[r2SCAN] a-In-Ga-O (cation ratio In:Ga = 1:1), Ga atom (bonded to 5 O; 3.91 Å from the defect) at an O vacancy holding one H (charge +1; as H on metal; the missing O was bonded to 3 In; nearest metals In at 2.0 Å, In at 2.2 Å, In at 2.5 Å, Ga at 3.4 Å and In at 3.4 Å) (remark: not checked against measurements; a learned potential made the glass; without the cell's charged background, about 0.2 eV higher per unit of positive charge; with the core hole its sign may differ): Ga 1s BE shift (initial state only) vs. mean Ga BE of the defect-free film = -0.24 eV, Ga 1s BE shift (initial state only, same atom, defective minus pristine) = 0.07 eV
[r2SCAN] amorphous InGaZnO4 (cooled at 270 K/ps), Ga atom (bonded to 4 O and 1 H; to 5 O without the defect; 1.72 Å from the defect) at an O vacancy holding one H (charge -1; as H on metal; the missing O was bonded to 1 In, 1 Ga and 1 Zn; nearest metals Zn at 1.5 Å, Ga at 2.0 Å, In at 2.8 Å, In at 3.2 Å and Ga at 3.3 Å) (remark: not checked against measurements; a learned potential made the glass; it may ionize in a larger cell; metals trap two of the electrons, and in HSE06 such forms are almost never as stable as charge +1; without the cell's charged background, about 0.2 eV higher per unit of positive charge; with the core hole its sign may differ): Ga 1s BE shift (initial state only) vs. mean Ga BE of the defect-free film = 0.23 eV, Ga 1s BE shift (initial state only, same atom, defective minus pristine) = 0.40 eV
[r2SCAN] amorphous oxide with a metal composition of In:Ga:Zn = 1:3:2, Ga atom (with a share of the trapped electrons; neighbours O at 1.85, 1.91 and 1.99 Å; nearest metal Zn at 2.33 Å; 3.67 Å from the defect) at interstitial H (charge -1; as a hydroxyl; nearest metals Ga at 2.5 Å, Zn at 2.5 Å, Ga at 2.6 Å, In at 3.0 Å and Zn at 3.4 Å) (remark: not checked against measurements; a learned potential made the glass; metals trap two of the electrons, and in HSE06 such forms are almost never as stable as charge +1; without the cell's charged background, about 0.2 eV higher per unit of positive charge; with the core hole its sign may differ): Ga 1s BE shift (initial state only) vs. mean Ga BE of the defect-free film = -0.50 eV, Ga 1s BE shift (initial state only, same atom, defective minus pristine) = -0.75 eV
[r2SCAN] amorphous In-Ga-Zn oxide (In:Ga:Zn = 3:1:1), Ga atom (bonded to 4 O; 3.14 Å from the defect) at interstitial H (charge -1; as H on metal; nearest metals In at 1.8 Å, Ga at 1.8 Å, In at 3.1 Å, Ga at 3.1 Å and In at 3.4 Å) (remark: not checked against measurements; a learned potential made the glass; usually not the lowest form at this charge; without the cell's charged background, about 0.2 eV higher per unit of positive charge; with the core hole its sign may differ): Ga 1s BE shift (initial state only) vs. mean Ga BE of the defect-free film = -0.60 eV, Ga 1s BE shift (initial state only, same atom, defective minus pristine) = -0.41 eV
[r2SCAN] amorphous oxide with a metal composition of In:Ga:Zn = 4:2:3, Ga atom (bonded to 5 O; 3.96 Å from the defect) at an O vacancy (charge +2; the missing O was bonded to 4 In; nearest metals In at 2.3 Å, In at 2.3 Å, In at 2.6 Å, In at 2.6 Å and In at 3.3 Å) (remark: not checked against measurements; a learned potential made the glass; without the cell's charged background, about 0.2 eV higher per unit of positive charge; with the core hole its sign may differ): Ga 1s BE shift (initial state only) vs. mean Ga BE of the defect-free film = 0.01 eV, Ga 1s BE shift (initial state only, same atom, defective minus pristine) = 0.16 eV
[r2SCAN] amorphous oxide with a metal composition of In:Ga:Zn = 1:4:1, Ga atom (neighbours O at 1.86, 1.87 and 1.88 Å; H at 1.62 Å; nearest metal Ga at 3.01 Å; 1.62 Å from the defect) at an O vacancy holding one H (charge -1; as H on metal; the missing O was bonded to 3 Ga; nearest metals Ga at 1.8 Å, Ga at 2.2 Å, Ga at 2.4 Å, Ga at 2.8 Å and Zn at 3.2 Å) (remark: not checked against measurements; a learned potential made the glass; it may ionize in a larger cell; metals trap two of the electrons, and in HSE06 such forms are almost never as stable as charge +1; without the cell's charged background, about 0.2 eV higher per unit of positive charge; with the core hole its sign may differ): Ga 1s BE shift (initial state only) vs. mean Ga BE of the defect-free film = 0.18 eV, Ga 1s BE shift (initial state only, same atom, defective minus pristine) = 0.02 eV
[r2SCAN] amorphous oxide with a metal composition of In:Ga:Zn = 2:3:1, Ga atom (bonded to 5 O; 2.87 Å from the defect) at an O vacancy holding two H (charge +2; as one H on metal and a hydroxyl; the missing O was bonded to 1 In and 2 Ga; nearest metals Ga at 2.0 Å, In at 2.0 Å, Ga at 2.5 Å, Zn at 3.5 Å and Ga at 3.5 Å) (remark: not checked against measurements; a learned potential made the glass; without the cell's charged background, about 0.2 eV higher per unit of positive charge; with the core hole its sign may differ): Ga 1s BE shift (initial state only) vs. mean Ga BE of the defect-free film = -0.03 eV, Ga 1s BE shift (initial state only, same atom, defective minus pristine) = 0.31 eV
[r2SCAN] glassy Ga2O3, Ga atom (bonded to 4 O; to 5 O without the defect; 2.39 Å from the defect) at an O vacancy holding one H (charge +1; as H on metal; the missing O was bonded to 3 Ga; nearest metals Ga at 1.7 Å, Ga at 1.8 Å, Ga at 2.4 Å, Ga at 3.0 Å and Ga at 3.1 Å) (remark: not checked against measurements; a learned potential made the glass; includes a lasting rearrangement of the glass; without the cell's charged background, about 0.2 eV higher per unit of positive charge; with the core hole its sign may differ): Ga 1s BE shift (initial state only) vs. mean Ga BE of the defect-free film = -0.10 eV, Ga 1s BE shift (initial state only, same atom, defective minus pristine) = 0.44 eV
[r2SCAN] amorphous In-Ga-Zn oxide (In:Ga:Zn = 1:3:6), Ga atom (bonded to 4 O; 2.88 Å from the defect) at an O vacancy holding one H (charge +1; as H on metal; the missing O was bonded to 1 Ga and 3 Zn; nearest metals Zn at 1.7 Å, Zn at 1.9 Å, Zn at 2.2 Å, Ga at 2.9 Å and Zn at 2.9 Å) (remark: not checked against measurements; a learned potential made the glass; without the cell's charged background, about 0.2 eV higher per unit of positive charge; with the core hole its sign may differ): Ga 1s BE shift (initial state only) vs. mean Ga BE of the defect-free film = 0.80 eV, Ga 1s BE shift (initial state only, same atom, defective minus pristine) = 0.68 eV
[r2SCAN] amorphous oxide with a metal composition of In:Ga:Zn = 2:1:2, Ga atom (bonded to 4 O; to 5 O without the defect; 2.14 Å from the defect) at an O vacancy (charge +2; the missing O was bonded to 1 Ga and 3 Zn; nearest metals Ga at 2.1 Å, Zn at 2.2 Å, Zn at 2.3 Å, Zn at 2.7 Å and Zn at 3.2 Å) (remark: not checked against measurements; a learned potential made the glass; includes a lasting rearrangement of the glass; without the cell's charged background, about 0.2 eV higher per unit of positive charge; with the core hole its sign may differ): Ga 1s BE shift (initial state only) vs. mean Ga BE of the defect-free film = 0.28 eV, Ga 1s BE shift (initial state only, same atom, defective minus pristine) = 0.53 eV
[r2SCAN] amorphous oxide with a metal composition of In:Ga:Zn = 1:2:1, Ga atom (bonded to 4 O; 3.28 Å from the defect) at an O vacancy holding two H (charge +2; as one H on metal and a hydroxyl; the missing O was bonded to 1 In, 2 Ga and 1 Zn; nearest metals Zn at 1.8 Å, In at 2.0 Å, Ga at 2.4 Å, Ga at 2.8 Å and Ga at 3.2 Å) (remark: not checked against measurements; a learned potential made the glass; includes a lasting rearrangement of the glass; without the cell's charged background, about 0.2 eV higher per unit of positive charge; with the core hole its sign may differ): Ga 1s BE shift (initial state only) vs. mean Ga BE of the defect-free film = 0.23 eV, Ga 1s BE shift (initial state only, same atom, defective minus pristine) = 0.03 eV
[r2SCAN] amorphous oxide with a metal composition of In:Ga:Zn = 2:2:1, Ga atom (neighbours O at 1.80, 1.82, 1.85 and 1.93 Å; nearest metal In at 2.97 Å), melt-quench model no. 1, without defects (remark: not checked against measurements; a learned potential made the glass): Ga 1s BE shift (initial state only) vs. mean Ga BE of the defect-free film = -0.05 eV
[r2SCAN] a-Ga-Zn-O (cation ratio Ga:Zn = 2:1), Ga atom (bonded to 4 O; 2.95 Å from the defect) at an O vacancy (charge +2; the missing O was bonded to 2 Ga and 1 Zn; nearest metals Zn at 2.6 Å, Ga at 2.9 Å, Ga at 3.0 Å, Ga at 3.1 Å and Ga at 3.2 Å) (remark: not checked against measurements; a learned potential made the glass; without the cell's charged background, about 0.2 eV higher per unit of positive charge; with the core hole its sign may differ): Ga 1s BE shift (initial state only) vs. mean Ga BE of the defect-free film = 0.34 eV, Ga 1s BE shift (initial state only, same atom, defective minus pristine) = 0.34 eV
[r2SCAN] amorphous oxide with a metal composition of In:Ga:Zn = 2:1:3, Ga atom (bonded to 4 O; 3.55 Å from the defect) at an O vacancy holding two H (charge 0; as two H on metals; the missing O was bonded to 1 In and 2 Zn; nearest metals Zn at 2.2 Å, In at 2.2 Å, Zn at 2.4 Å, In at 2.9 Å and Zn at 3.2 Å) (remark: not checked against measurements; a learned potential made the glass; with the core hole its sign may differ): Ga 1s BE shift (initial state only) vs. mean Ga BE of the defect-free film = -0.10 eV, Ga 1s BE shift (initial state only, same atom, defective minus pristine) = -0.03 eV
[r2SCAN] amorphous In-Ga-Zn oxide (In:Ga:Zn = 1:1:4), Ga atom (bonded to 4 O; 3.41 Å from the defect) at an O vacancy (charge 0; the missing O was bonded to 1 In and 3 Zn; nearest metals Zn at 1.5 Å, Zn at 1.7 Å, Zn at 1.8 Å, In at 2.3 Å and Zn at 3.3 Å) (remark: not checked against measurements; a learned potential made the glass; with the core hole its sign may differ): Ga 1s BE shift (initial state only) vs. mean Ga BE of the defect-free film = 0.06 eV, Ga 1s BE shift (initial state only, same atom, defective minus pristine) = 0.03 eV
[r2SCAN] a-In-Ga-O (cation ratio In:Ga = 1:5), Ga atom (bonded to 6 O; 3.44 Å from the defect) at an O vacancy holding two H (charge 0; as two H on metals; the missing O was bonded to 1 In and 3 Ga; nearest metals Ga at 2.1 Å, Ga at 2.1 Å, In at 2.3 Å, Ga at 2.8 Å and In at 3.5 Å) (remark: not checked against measurements; a learned potential made the glass; with the core hole its sign may differ): Ga 1s BE shift (initial state only) vs. mean Ga BE of the defect-free film = -0.44 eV, Ga 1s BE shift (initial state only, same atom, defective minus pristine) = -0.04 eV
[r2SCAN] a-Ga-Zn-O (cation ratio Ga:Zn = 1:1), Ga atom (bonded to 4 O; 3.57 Å from the defect) at interstitial H (charge -1; as H on metal; nearest metals Zn at 1.6 Å, Ga at 2.2 Å, Ga at 2.4 Å, Ga at 2.9 Å and Ga at 3.0 Å) (remark: not checked against measurements; a learned potential made the glass; usually not the lowest form at this charge; without the cell's charged background, about 0.2 eV higher per unit of positive charge; with the core hole its sign may differ): Ga 1s BE shift (initial state only) vs. mean Ga BE of the defect-free film = -0.30 eV, Ga 1s BE shift (initial state only, same atom, defective minus pristine) = 0.09 eV
[r2SCAN] a-Ga-Zn-O (cation ratio Ga:Zn = 5:1), Ga atom (with a share of the trapped electrons; neighbours O at 1.83, 1.93 and 1.94 Å; nearest metal Ga at 2.58 Å; 1.51 Å from the defect) at an O vacancy (charge 0; the missing O was bonded to 3 Ga; nearest metals Ga at 1.4 Å, Ga at 1.5 Å, Ga at 2.1 Å, Ga at 3.2 Å and Ga at 3.3 Å) (remark: not checked against measurements; a learned potential made the glass; with the core hole its sign may differ): Ga 1s BE shift (initial state only) vs. mean Ga BE of the defect-free film = 0.01 eV, Ga 1s BE shift (initial state only, same atom, defective minus pristine) = 0.11 eV